crystal, symmetry, system, method, remark, net spin magnetisation per cell [Bohr magnetons], largest on-site spin moment [Bohr magnetons]
Ni2GeO4, Fd-3m, "Rh substituting for Ni, 1 in 8", GAM, "doubtful: the moment doesn't fit the electron count, so bands are partly filled on this k-mesh", 14.28, 1.513
MgCu2SiS2Se2, C2, "N substituting for S, 1 in 8", r2SCAN+D3(BJ), doubtful, 0.056, 0.026